DFT results

- (110) zinc blende ZnS surface, t<sub>film</sub> = 13.3 Å: PBE0@PBE calculated band gap 4.29 eV [lab value: ZnS (sphalerite, F-43m): band gap 3.8 eV (p-type)]
- HfZr<sub>7</sub>O<sub>16</sub> [P1]: PBE0@PBE calculated band gap 6.29 eV